## Co2Pd3Ni4 (C2/m)
DFT-PBEsol results
average DOS within approximately ±0.2 eV of the Fermi level: 1.112 states/eV per atom
spin polarization around the Fermi energy: -72.47 %
GH: 89.14 GPa
Hill Young's modulus EH: 235.1 GPa
largest local spin magnetic moment μ_spin: 1.909 Bohr magnetons
νH: 0.319

## ScRhAu₂ (I4̄m2, No. 119), (100) surface, 4.0 Å thin film
DFT-PBEsol results
remark: doubtful
average DOS within approximately ±0.2 eV of the Fermi level: 0.512 states/eV per atom

## Co₂AlGe₂ (P3̄m1, No. 164), (0001) surface, 4.7 Å thin film
DFT (LDA) results
average DOS within approximately ±0.2 eV of the Fermi level: 0.613 states/eV per atom

## IrSn₂ (Fm3̄m, No. 225), (311) surface, 3.8 Å thin film
HSEsol results
average DOS within approximately ±0.2 eV of the Fermi level: 0.478 states/eV per atom